Computed values

| Crystal | Space group | Case | Method | Result |
|---|---|---|---|---|
| GdAu2Pb | Fm-3m | - | DFT-PBEsol | bulk modulus B0 92 GPa |
| In3Al2N4As | Imm2 | biaxially strained by -0.8% in the (001) plane | DFT-PBEsol | N(E) within ~0.2 eV of EF 0.086 states/eV per atom; E(ε) − E(0) 0.891 meV per atom; direction-averaged in-plane stress σip (positive for tension) -1.087 GPa |